Computed values

crystal & symmetry & case & functional & remark & energy relative to the rutile phase [meV atom⁻¹] \\
\hline
GeO2 & Fm-3m & - & MS2 & doubtful: it includes the strain energy of another functional's geometry & 710.4 \\
magnesium fluoride (MgF2) & Imma & relaxed from C2/m & PBE & - & 94.20 \\